DFT results

| Compound | Symmetry | System | Method | Remark | Substitutional energy [eV] |
|---|---|---|---|---|---|
| copper tungsten oxide (Cu2WO4) | P-1 | Be replacing Cu (site 1 of 5), 1 in 8 | r2SCAN meta-GGA | - | -2.2 |
| Sb2Se2Te | R3m | As replacing Se (6-fold site), 1 in 14 | SevenNet-0+D3(BJ) (machine-learned potential) | - | 0.7 |
| Zn2SiO4 phase II | - | Te replacing Si, 1 in 4 | GGA-PBEsol | - | 6.7 |
| ZnAl2O4 spinel | - | H replacing O, 1 in 16 | HSE06 hybrid DFT | doubtful: it includes the strain energy of another functional's geometry | 7.7 |